DFT results

Within PBEsol, a zinc interstitial in gallium nitride (GaN) (charge +2) is found to have an on-site IFC of Zn (softest axis) of 9.7 eV/Å², an intermediate principal on-site spring constant k_mid of zinc of 15.4 eV/Å² and an on-site force constant of Zn along the stiffest direction of 15.4 eV/Å². A zinc interstitial in germanium (Ge) (neutral) was studied in HSE06 (remark: from a small supercell, whose images affect the defect strongly), where its on-site IFC of Zn (isotropic) equals 5.1 eV/Å². Interstitial Zn in diamond cubic Si (Fd-3m) (neutral) was studied in r²SCAN, where its on-site IFC of Zn (isotropic) equals 6.0 eV/Å². Carbon-site zinc in 3C-silicon carbide (charge +4, Zn relaxed off the site, like an interstitial beside a vacancy) was studied in r²SCAN, where its on-site IFC of Zn (softest axis) equals 7.6 eV/Å², its intermediate principal on-site spring constant k_mid of zinc equals 14.8 eV/Å² and its on-site force constant of Zn along the stiffest direction equals 14.8 eV/Å².